Crystal, Space group, Method, Remark, Result, experiment
Co3O4 (tricobalt tetroxide), Fd-3m, r²SCAN+D4, the highest polar mode's, TO phonon frequency at Γ 658 cm⁻¹, -
EuF2 (europium(II) fluoride), Fm-3m, rev-vdW-DF2, -, TO phonon frequency at Γ 173 cm⁻¹, "zone-centre TO phonon 203 cm⁻¹ (fluorite, 80 K)"
alpha-tin, Fd-3m, vdW-DF3-opt2, -, TO phonon frequency at Γ 176 cm⁻¹; zone-center LO phonon frequency 176 cm⁻¹, "zone-centre TO phonon 6 THz (α (diamond type)), zone-centre LO phonon 6 THz (α, 90 K, inelastic neutron scattering)"
BaMnO3 (barium manganite), P6_3mc, BLYP, the highest polar mode's, TO phonon frequency at Γ 632 cm⁻¹, -
rhombohedral tetracesium lead hexabromide, -, PBE0, the highest polar mode's, TO phonon frequency at Γ 100 cm⁻¹, -
spinel cadmium chromite, -, r²SCAN+rVV10, the highest polar mode's, TO phonon frequency at Γ 606 cm⁻¹, -
cubic aluminum nitride, F-43m, AM05, -, TO phonon frequency at Γ 650 cm⁻¹, zone-centre TO phonon 655 cm⁻¹ (zincblende)
CdCl2, R-3m, r²SCANh, the highest polar mode's, TO phonon frequency at Γ 208 cm⁻¹, -